Q: What does ωB97M-V/SMD//B3LYP-D4 give for Si–N bond scission in Si(NH2)3-NHSi(CH3)3, a molecular model of SiCN, via acidic hydrolysis with H3O⁺ in water (3 added explicit waters, c(etchant) = 1 mol/L, along the associative path) (remark: this method missed its lab check)?
A: The electronic energy of the pre-reaction complex with respect to the separated reactants is -97.1 kJ/mol, the electronic energy of transition state 1 (silicon–oxygen bond formation) referenced to the infinitely separated reactants is -92.0 kJ/mol, the electronic energy of the first intermediate (adduct) relative to the separated reactants is -100.6 kJ/mol, the electronic energy of the second saddle point (H transfer) relative to the separated-reactant asymptote is -78.0 kJ/mol, the Eel(INT2, adduct) − Eel(separated reactants) is -80.4 kJ/mol and the electronic energy of TS3 (2 H transfers) relative to the separated reactants is -70.1 kJ/mol.

Q: What does ωB97M-V/SMD//B3LYP-D4 give for the aqueous Si(CH3)(NH2)2-NHSiH3 + OH⁻ reaction (Si–N cleavage, SiCN cluster model) (3 added explicit waters, c(etchant) = 1 mol/L, along the associative path) (remark: this method missed its lab check)?
A: The electronic energy of the pre-reaction complex with respect to the separated reactants is -37.3 kJ/mol, the electronic energy of transition state 1 (silicon–oxygen bond formation) referenced to the infinitely separated reactants is -6.7 kJ/mol, the relative electronic energy of the adduct intermediate (separated reactants set to zero) is -33.5 kJ/mol, the electronic energy ΔEel of the second TS (H transfer with rupture of the Si–N bond) referenced to the infinitely separated reactants is 0.6 kJ/mol and the electronic energy of the exit-channel complex relative to the separated-reactant asymptote is -86.6 kJ/mol.

Task: estimate the ωB97M-V/SMD//B3LYP-D4 result for the aqueous cleavage of the B-O bond of [B(OH)3-OH]⁻ by H2O2 (keeping its O-O bond) (with 3 extra water molecules treated explicitly, 1 mol L⁻¹ etchant, via a dissociative pathway) (remark: this method missed its lab check).
Answer: electronic energy of the pre-reaction complex with respect to the separated reactants -57.9 kJ/mol, electronic energy of the first transition state relative to the separated reactants (B-O breaks and H transfer) -7.8 kJ/mol, electronic energy of the intermediate relative to the separated reactants (with the bond broken and nothing in its place) -38.5 kJ/mol, ΔEel(TS2, B–O formation) vs. separated reactants -17.4 kJ/mol and electronic energy of the exit-channel complex relative to the separated-reactant asymptote -62.2 kJ/mol

Task: estimate the ωB97M-V/SMD//B3LYP-D4 result for Si-C bond breaking in the Si(OH)3-CH2SiH3 model cluster for SiC or SiCO (etchant: HF, solvent: water) (with 2 extra water molecules treated explicitly, 1 mol L⁻¹ etchant, via a dissociative pathway) (remark: this method missed its lab check).
Answer: electronic energy of the pre-reaction complex with respect to the separated reactants -36.1 kJ/mol, electronic energy of the first transition state relative to the separated reactants (Si-C breaks and 2 H transfers) 110.4 kJ/mol, electronic energy of the intermediate relative to the separated reactants (with the bond broken and nothing in its place) 75.7 kJ/mol, electronic energy of the second transition state relative to the separated reactants (Si-F forms and 2 H transfers) 95.2 kJ/mol and electronic energy of the exit-channel complex relative to the separated-reactant asymptote -138.6 kJ/mol

Task: estimate the ωB97M-V/SMD//B3LYP-D4 result for the SiH-NH + HF/H3O⁺ reaction (aq, Si–N cleavage, corner site of the Si4(NH)6 cage model of silicon nitride, other corners bearing H) (with 3 extra water molecules treated explicitly, 1 mol L⁻¹ preassembled etchant, via an associative pathway) (remark: this method missed its lab check).
Answer: electronic energy of the pre-reaction complex with respect to the separated reactants -87.1 kJ/mol, ΔE_elec of TS1 (Si–F formation, 3 H transfers) vs. separated reactants -85.4 kJ/mol, relative electronic energy of the adduct intermediate (separated reactants set to zero) -156.6 kJ/mol, TS2 electronic energy (Si-N bond breaks, vs. free reactants) -154.9 kJ/mol and electronic energy of the exit-channel complex relative to the separated-reactant asymptote -220.5 kJ/mol

Q: What does ωB97M-V/SMD//B3LYP-D4 give for the aqueous reaction between the OH⁻ anion and Si(OH)3-H that breaks the Si–H bond (3 added explicit waters, c(etchant) = 1 mol/L, along the associative path) (remark: this method missed its lab check)?
A: The electronic energy of the pre-reaction complex with respect to the separated reactants is -87.7 kJ/mol, the electronic energy of transition state 1 (silicon–oxygen bond formation) referenced to the infinitely separated reactants is -35.2 kJ/mol, the electronic energy of the first intermediate (adduct) relative to the separated reactants is -73.1 kJ/mol, the TS2 electronic energy (Si-H bond breaks, vs. free reactants) is -25.4 kJ/mol, the INT2 electronic energy relative to infinitely separated reactants (bond broken, new substituent on the central atom) is -56.9 kJ/mol and the ΔEel of the H-transfer transition state TS3 vs. separated reactants is -47.1 kJ/mol.

Q: What does ωB97M-V/SMD//B3LYP-D4 give for the aqueous cleavage of the In-O bond of In(OH)2(H2O)-OSi(OH)3 (a cluster model of a silicate of In) by water (3 further explicit waters, in pure water, hydrolysis) (remark: this method missed its lab check; includes the metal's uptake of water; the metal may hold too few waters; forms with a further bridge, which can be much lower, were left out)?
A: The electronic energy of the pre-reaction complex with respect to the separated reactants is -91.5 kJ/mol, the ΔE_elec(TS, In–O cleavage) vs. separated reactants is -61.9 kJ/mol and the electronic energy of the exit-channel complex relative to the separated-reactant asymptote is -74.5 kJ/mol.

Task: estimate the ωB97M-V/SMD//B3LYP-D4 result for Ge–O bond scission in GeCl3-OGeH3, a molecular model of GeO2, via acidic hydrolysis with H3O⁺ in water (3 added explicit waters, c(etchant) = 1 mol/L, along the associative path) (remark: this method missed its lab check).
Answer: electronic energy of the pre-reaction complex with respect to the separated reactants -27.1 kJ/mol, electronic energy of transition state 1 (germanium–oxygen bond formation) referenced to the infinitely separated reactants -13.7 kJ/mol, electronic energy of the first intermediate (adduct) relative to the separated reactants -22.8 kJ/mol, electronic energy of the second saddle point (H transfer) relative to the separated-reactant asymptote -10.1 kJ/mol, Eel(INT2, adduct) − Eel(separated reactants) -11.8 kJ/mol and ΔEel of the H-transfer transition state TS3 vs. separated reactants -8.3 kJ/mol

Q: What does ωB97M-V/SMD//B3LYP-D4 give for Ti–O bond cleavage in TiF3-OTi(OH)3 (a cluster model of TiO2) by HCl in aqueous solution (microsolvated by 3 additional H2O, c(preassociated etchant) = 1 mol/L, entering ligand first adds to the metal center) (remark: this method missed its lab check; includes the metal's uptake of water; the metal may hold too few waters; forms with a further bridge, which can be much lower, were left out)?
A: The electronic energy of the pre-reaction complex with respect to the separated reactants is -88.4 kJ/mol, the electronic energy of transition state 1 (titanium–chlorine bond formation) referenced to the infinitely separated reactants is -82.7 kJ/mol, the electronic energy of intermediate I1 (bond retained, non-aqua ligand newly attached to the metal) measured from the separated-reactant limit is -112.1 kJ/mol, the electronic energy of the second saddle point (H transfer) relative to the separated-reactant asymptote is -67.6 kJ/mol, the electronic energy of the second intermediate (bond intact, new non-water ligand on the metal) relative to separated reactants is -88.1 kJ/mol and the electronic energy of the titanium–oxygen bond cleavage transition state (TS3) referenced to the infinitely separated reactants is -36.2 kJ/mol.

Q: What does ωB97M-V/SMD//B3LYP-D4 give for aqueous-phase Si–N bond rupture by the OH⁻ ion at a corner SiH-NH linkage (silicon nitride modelled as a Si4(NH)6 cage with H on its other corners) (3 added explicit waters, c(etchant) = 1 mol/L, along the associative path) (remark: this method missed its lab check)?
A: The electronic energy of the pre-reaction complex with respect to the separated reactants is -39.4 kJ/mol, the electronic energy of transition state 1 (silicon–oxygen bond formation) referenced to the infinitely separated reactants is -31.0 kJ/mol, the relative electronic energy of the adduct intermediate (separated reactants set to zero) is -63.4 kJ/mol, the electronic energy ΔEel of the second TS (H transfer with rupture of the Si–N bond) referenced to the infinitely separated reactants is -40.7 kJ/mol and the electronic energy of the exit-channel complex relative to the separated-reactant asymptote is -167.7 kJ/mol.

Task: estimate the ωB97M-V/SMD//B3LYP-D4 result for the aqueous-phase reaction of HF and CH3COOH with the silicon cluster model SiH2(SiH3)-SiH3 that breaks the Si–Si bond (with 3 extra water molecules treated explicitly, 1 mol L⁻¹ preassembled etchant, via an associative pathway) (remark: this method missed its lab check).
Answer: electronic energy of the pre-reaction complex with respect to the separated reactants -20.5 kJ/mol, ΔE_elec of TS1 (Si–F formation, 3 H transfers) vs. separated reactants 35.4 kJ/mol, relative electronic energy of the adduct intermediate (separated reactants set to zero) 22.8 kJ/mol, electronic energy of the second transition state relative to the separated reactants (Si-Si breaks and H transfer) 58.6 kJ/mol and electronic energy of the exit-channel complex relative to the separated-reactant asymptote -100.5 kJ/mol

Task: estimate the ωB97M-V/SMD//B3LYP-D4 result for the aqueous cleavage of the Si-O bond of SiF3-OSi(OSiH3)3 (a cluster model of SiO2) by water (3 further explicit waters, in pure water, associative path) (remark: this method missed its lab check).
Answer: electronic energy of the pre-reaction complex with respect to the separated reactants -36.9 kJ/mol, electronic energy of transition state 1 (silicon–oxygen bond formation) referenced to the infinitely separated reactants -34.3 kJ/mol, electronic energy of the first intermediate (adduct) relative to the separated reactants -64.8 kJ/mol, electronic energy of the second saddle point (H transfer) relative to the separated-reactant asymptote -50.4 kJ/mol, Eel(INT2, adduct) − Eel(separated reactants) -75.9 kJ/mol and ΔEel of the H-transfer transition state TS3 vs. separated reactants -40.2 kJ/mol